We ran DFT-LDA on LiSr2LaSe4 (space group P2/m) and found that its calculated smallest direct gap is 1.273 eV.
When CuAu-ordered Ga0.5Al0.5N (space group P-4m2) is calculated with PBE0, the calculated smallest direct gap is 4.894 eV.
We ran HSE on RbAgZnO2 (space group I4mm) (in the RbKZnO2 lattice) and found that its calculated smallest direct gap is 1.665 eV.
We ran optB88-vdW+U on Cd5S2Se3 (space group I-4m2) and found that its calculated smallest direct gap is 0.583 eV.
When Ga2AlP3 (space group C222) is calculated with GW (G₀W₀@r2SCAN), the calculated smallest direct gap is 2.336 eV.
When Ag2HgCl2Br2 (space group C2) (shear strain of +3.38% between the [001] and [010] directions) is calculated with HSE, the calculated smallest direct gap is 2.553 eV.
We ran optB88-vdW on InGa3AlP5 (space group Imm2) and found that its calculated smallest direct gap is 1.354 eV.
We ran DD-RSH-CAM on chalcopyrite CdSnP2 (shear strain of +4.5% between the [001] and [100] directions) and found that its calculated smallest direct gap is 0.973 eV. As measured, unstrained CdSnP2 (chalcopyrite, I-42d) has a band gap of 1.17 eV (298 K, direct).